First-principles data

- O_i in amorphous InGaZnO4 with a low mass density of 4.75 g/cm³, at a site where it rests at charge 0 as a peroxide ion, with O bonded to Ga at 1.94 Å, Zn at 2.21 Å, and O bonded to Ga at 2.05 Å, In at 2.21 Å: hybrid DFT (HSE06) (remark: a learned potential made the glass; not checked against measurements, and a related check on crystals missed; one site in one model; includes a lasting rearrangement of the glass) transition level (−2/0) above Ev 1.39 eV
- Cu atom occupying the N lattice site of a freestanding h-BN single layer: dielectric-dependent range-separated hybrid r2SCAN (remark: such values missed their lab check) double donor level (+1/+2) above Ev 0.49 eV, Fermi-level position of the +2/+1 charge-state transition, with the vacuum level as zero -7.36 eV, donor level (0/+1) above Ev 2.85 eV, Fermi-level position of the +1/0 charge-state transition, with the vacuum level as zero -4.99 eV, acceptor ionization energy (−1/0) 6.26 eV, Fermi-level position of the 0/-1 charge-state transition, with the vacuum level as zero -1.58 eV